Simulation summary

rev-vdW-DF2 run on bare (101)-oriented anatase TiO₂ substrate, ordered monolayer of the amine C12H27N (R-NH2 → RNH2*, R = dodecyl), 2.58 molecules per nm², 1 per cell finished: count of tail torsion angles in the gauche state = 0 per cell, mean count of surface attachment bonds = 1 per molecule, adsorbate–substrate bond distance r(N–Ti) = 2.29 Å
rev-vdW-DF2 run on bare (1̄11)-oriented monoclinic HfO₂ surface, ordered monolayer of the phosphonic acid C12H27O3P (R-PO(OH)2 → RPO3H* + H*, R = dodecyl, H* on a surface anion), 2.29 molecules per nm², 1 per cell (remark: protons moved, so the layer isn't quite the equation's product) finished: count of tail torsion angles in the gauche state = 0 per cell, mean count of surface attachment bonds = 3 per molecule, bond length ⟨r(O_mol–Hf_surf)⟩ = 2.17 Å
rev-vdW-DF2 run on clean Cu₂O(111) surface, ordered monolayer of the carboxylic acid C9H18O2 (R-COOH → RCOO* + H*, R = octyl, H* on a surface anion), 4.84 molecules per nm², 3 per cell (remark: a non-stoichiometric surface may be more stable; not every molecule is bonded to the surface; protons moved, so the layer isn't quite the equation's product; includes a rearrangement of the surface) finished: count of tail torsion angles in the gauche state = 0 per cell, mean count of surface attachment bonds = 0.67 per molecule, bond length ⟨r(O_mol–Cu_surf)⟩ = 1.85 Å
rev-vdW-DF2 run on unmodified ruthenium (0001), ordered monolayer of the carboxylic acid C9H18O2 (R-COOH → RCOO* + ½ H2, R = octyl), 4.54 molecules per nm², 2 per cell finished: count of tail torsion angles in the gauche state = 0 per cell, mean count of surface attachment bonds = 2 per molecule, bond length ⟨r(O_mol–Ru_surf)⟩ = 2.09 Å
rev-vdW-DF2 run on unmodified cobalt (0001), ordered monolayer of the alkyne C14H26 (R-C≡CH → RCC* + ½ H2, R = dodecyl), 3.81 molecules per nm², 1 per cell finished: count of tail torsion angles in the gauche state = 0 per cell, mean count of surface attachment bonds = 6 per molecule, bond length ⟨r(C_mol–Co_surf)⟩ = 2.02 Å
rev-vdW-DF2 run on bare Cu(111), ordered monolayer of the alcohol C18H38O (R-OH → RO* + ½ H2, R = octadecyl), 5.21 molecules per nm², 2 per cell finished: count of tail torsion angles in the gauche state = 0 per cell, mean count of surface attachment bonds = 3 per molecule, bond length ⟨r(O_mol–Cu_surf)⟩ = 2.07 Å
rev-vdW-DF2 run on unmodified molybdenum (110), ordered monolayer of the thiol C12H23F3S (R-SH → RS* + ½ H2, R = 12,12,12-trifluorododecyl), 3.58 molecules per nm², 1 per cell finished: count of tail torsion angles in the gauche state = 0 per cell, mean count of surface attachment bonds = 3 per molecule, bond length ⟨r(S_mol–Mo_surf)⟩ = 2.47 Å
rev-vdW-DF2 run on unmodified tungsten (110), ordered monolayer of the alkyne C14H26 (R-C≡CH → RCC* + ½ H2, R = dodecyl), 3.54 molecules per nm², 1 per cell finished: count of tail torsion angles in the gauche state = 0 per cell, mean count of surface attachment bonds = 6 per molecule, bond length ⟨r(C_mol–W_surf)⟩ = 2.21 Å
rev-vdW-DF2 run on (2×1) phase of H on Si(100) with all dimers doubly occupied (one H per dimer atom), ordered monolayer of the alkyne C10H18 (Si-H* + R-C≡CH → Si-CH=CHR*, R = octyl), 3.38 molecules per nm², 2 per cell finished: count of tail torsion angles in the gauche state = 0 per cell, mean count of surface attachment bonds = 1 per molecule, bond length ⟨r(C_mol–Si_surf)⟩ = 1.87 Å
rev-vdW-DF2 run on clean (0001) facet of α-phase Al₂O₃, ordered monolayer of the carboxylic acid C12H22O2 (R-COOH → RCOO* + H*, R = undec-10-enyl, H* on a surface anion), 5.11 molecules per nm², 1 per cell finished: count of tail torsion angles in the gauche state = 0 per cell, mean count of surface attachment bonds = 1 per molecule, adsorbate–substrate bond distance r(O–Al) = 1.79 Å
rev-vdW-DF2 run on α-quartz SiO₂(0001) slab with a geminal hydroxyl coverage of 9.7 OH/nm², ordered monolayer of the silanetriol C12H28O3Si (O-H* + R-Si(OH)3 → O-Si(OH)2R* + H2O, R = dodecyl), 3.25 molecules per nm², 2 per cell (remark: the silanes aren't cross-linked) finished: count of tail torsion angles in the gauche state = 1 per cell, mean count of surface attachment bonds = 1 per molecule, bond length ⟨r(Si_mol–O_surf)⟩ = 1.69 Å